{"compound": "interstitial boron at the coincidence interface joining Si-terminated CoSi2(111) and N-terminated WC-type TaN(0001)", "system": "ground-state interstitial site, one solute per 0.86 nm² of interface, 7:12 surface-cell match, rotation angle 10.9°, TaN under -2.2% and -2.2% in-plane strain", "method": "r2SCAN", "remark": "not checked against measurements; an idealized interface, with no sites tried inside the TaN; it's nearly two separate defects in one place; a lower structure may exist; the clean interface may be only metastable", "segregation energy from its most stable form, which pushes one Co off its site into an interstice, in bulk CoSi2 (negative if bound) [eV]": -1.40}